Within r2SCAN+rVV10//rev-vdW-DF2, the reaction RhCp(CO)2* → Rh(CO)2* + (Cp)* on Rh(111) precovered with 10.2 O per nm² (1.57 nm² cell) (remark: the same calculation in rev-vdW-DF2 missed its lab check on clean surfaces' barriers; the barrier may be far too high, as the path may not begin at the reactant's lowest pose; DFT didn't follow the whole path; the slab's lower magnetic state isn't used; the clean surface's value is doubtful; it binds differently on the clean surface) is found to have an energy of the transition state less that on the clean surface, both relative to the gas of 2.67 eV.

Within optB88-vdW//rev-vdW-DF2, the reaction Ru(tmm)(CO)3* → Ru(tmm)(CO)2* + CO* on Ru(0001) precovered with 3.1 tmm per nm² (1.59 nm² cell, tmm: trimethylenemethane) (remark: the same calculation in rev-vdW-DF2 missed its lab check on clean surfaces' barriers; getting through the layer probably has a higher barrier; it binds differently on the clean surface; the clean surface's value is doubtful) is found to have an energy of the transition state less that on the clean surface, both relative to the gas of 3.63 eV.

Within rev-vdW-DF2, the dissociation of adsorbed Si3H8 into adsorbed SiH3SiH2SiH2 and H on O-covered, Si-terminated tetragonal MoSi2(112) (12.1 O nm⁻²) (1.24 nm² cell) (remark: this method missed its lab check on clean surfaces' barriers; the layer has a lower arrangement that the search missed; the surface itself rearranges; may include a further rebuilding of the surface; the saddle is mainly another motion than the bond's breaking; it binds differently on the clean surface) is found to have an energy of the transition state less that on the clean surface, both relative to the gas of 0.23 eV.

the reaction MoH2Cp2* → MoH2(cyclo[CCHCHCHCH])(Cp)* + H* on Mo(110) precovered with 11.4 H per nm² (1.75 nm² cell) was studied in optB88-vdW//rev-vdW-DF2 (remark: the same calculation in rev-vdW-DF2 missed its lab check on clean surfaces' barriers; the barrier may be far too high, as the path may not begin at the reactant's lowest pose; the clean surface's value is doubtful), where its energy of the transition state less that on the clean surface, both relative to the gas equals 1.20 eV.

Within optB88-vdW//rev-vdW-DF2, Si3H8* → SiH3SiH2SiH2* + H* on Si-precovered Ni/Si-terminated NiSi(111) (2.6 Si/nm²) (1.16 nm² cell) (remark: the same calculation in rev-vdW-DF2 missed its lab check on clean surfaces' barriers; it binds differently on the clean surface) is found to have an energy of the transition state less that on the clean surface, both relative to the gas of 0.44 eV.

Within optB88-vdW//rev-vdW-DF2, the reaction AlH3(N(CH3)3)* → AlH2(N(CH3)3)* + H* on Al-terminated θ-CuAl2(001) precovered with 2.2 dmap per nm² (1.83 nm² cell, dmap: 1-dimethylamino-2-propoxide) (remark: the same calculation in rev-vdW-DF2 missed its lab check on clean surfaces' barriers; the saddle has no imaginary mode on a rigid slab; the surface itself rearranges; the clean surface's cell may differ in width) is found to have an energy of the transition state less that on the clean surface, both relative to the gas of 0.61 eV.

the reaction Ir(EtCp)(cod)* → Ir(cod)* + (EtCp)* on Ir(111) precovered with 0.6 (EtCp) per nm² (1.61 nm² cell, cod: 1,5-cyclooctadiene) was studied in r2SCAN+rVV10//rev-vdW-DF2 (remark: the same calculation in rev-vdW-DF2 missed its lab check on clean surfaces' barriers; a lower path, on which other bonds change too, may exist; the saddle is mainly another motion than the bond's breaking; it binds differently on the clean surface; the clean surface's value is doubtful), where its energy of the transition state less that on the clean surface, both relative to the gas equals 0.40 eV.

the reaction Ni(tmeda)Cl2* → Ni(CH3N(CH3)CH2CHN(CH3)CH3)Cl2* + H* on Al/Ni-terminated NiAl(110) precovered with 12.2 Al per nm² (1.64 nm² cell, tmeda: tetramethylethylenediamine) was studied in optB88-vdW//rev-vdW-DF2 (remark: the same calculation in rev-vdW-DF2 missed its lab check on clean surfaces' barriers; the surface itself rearranges; only an estimate, as no saddle converged; it binds differently on the clean surface), where its energy of the transition state less that on the clean surface, both relative to the gas equals -1.75 eV.

Within r2SCAN+rVV10//rev-vdW-DF2, the reaction H2* → 2 H* on Al/Sc-terminated Al3Sc(111) precovered with 13.8 N per nm² (1.16 nm² cell) (remark: the same calculation in rev-vdW-DF2 missed its lab check on clean surfaces' barriers; the surface itself rearranges; counts from the reactant's rearranged layer; the layer is metastable; it binds differently on the clean surface) is found to have an energy of the transition state less that on the clean surface, both relative to the gas of 0.40 eV.

the reaction Al(N(CH3)2)3* → Al(N(CH3)2)2* + N(CH3)2* on Al/Rh-terminated RhAl(110) precovered with 12.4 F per nm² (1.77 nm² cell) was studied in r2SCAN+rVV10//rev-vdW-DF2 (remark: the same calculation in rev-vdW-DF2 missed its lab check on clean surfaces' barriers; the layer has a lower arrangement that the search missed; the surface itself rearranges; the layer rearranges into a lower form than its reference; may include a further rebuilding of the surface; it binds differently on the clean surface), where its energy of the transition state less that on the clean surface, both relative to the gas equals -0.29 eV.